First-principles data

We ran PBEsol on r2SCAN geometries on vacancy-mediated titanium diffusion in Al$_{2}$Pt [No. 225] (substitutional on the Al site, paired with V_Al) (remark: not checked against measurements; activation energies built on it missed their lab check) and found that its barrier to long-range 3D migration is 1.10 eV and its peak energy of the highest impurity–vacancy exchange step, measured from the most strongly bound impurity–vacancy pair is 0.98 eV.